Simulation summary

| crystal | space group | case | theory | remark | result |
|---|---|---|---|---|---|
| tetragonal mercury indium selenide (HgIn2Se4) | I-4 | electrons in the conduction band | HSE06 with spin–orbit coupling | - | Seebeck coefficient at 900 K (doping 1e+18 per cm³) -386 μV/K; Seebeck coefficient at 900 K (doping 1e+19 per cm³) -199 μV/K; Seebeck coefficient at 900 K (doping 1e+20 per cm³) -70 μV/K |
| rock-salt scandium bismuthide | Fm-3m | electrons in the conduction band | r2SCAN with spin–orbit coupling | The undoped crystal's own electrons and holes change the coefficient by 10 μV/K or more up to 10²¹ per cm³ at 300 K, up to 10²¹ at 600 K and up to 10²¹ at 900 K, and the second set's often at heavier doping and lower temperature too. Those values hang on the overlap, and on giving electrons and holes the same relaxation time. r2SCAN can close a real gap. HSE06 gives these bands no gap | Seebeck coefficient at 900 K (doping 1e+18 per cm³) -16 μV/K; Seebeck coefficient at 900 K (doping 1e+19 per cm³) -16 μV/K; Seebeck coefficient at 900 K (doping 1e+20 per cm³) -16 μV/K; Seebeck coefficient at 900 K (doping 1e+21 per cm³) -20 μV/K |
| Hf3Pd4As4 | Pm | holes | HSE06 with spin–orbit coupling | - | Seebeck coefficient at 900 K (doping 1e+18 per cm³) 0 μV/K; Seebeck coefficient at 900 K (doping 1e+19 per cm³) 1 μV/K; Seebeck coefficient at 900 K (doping 1e+20 per cm³) 9 μV/K; Seebeck coefficient at 900 K (doping 1e+21 per cm³) 42 μV/K |
| orthorhombic hafnium oxide (HfO2) | Pbca | electrons in the conduction band | r2SCAN with spin–orbit coupling | - | Seebeck coefficient at 900 K (doping 1e+18 per cm³) -720 μV/K; Seebeck coefficient at 900 K (doping 1e+19 per cm³) -522 μV/K; Seebeck coefficient at 900 K (doping 1e+20 per cm³) -326 μV/K; Seebeck coefficient at 900 K (doping 1e+21 per cm³) -150 μV/K |